low-density a-InGaZnO₄ model with ρ = 5.53 g·cm⁻³, O atom (bonded to 2 In and 2 Zn at 1.98 to 2.20 Å), quenched structure 7, no defects by r2SCAN with semicore states (remark: such values missed their lab check; a learned potential made the glass) -> quadrupole coupling C_Q of ¹⁷O 1.26 MHz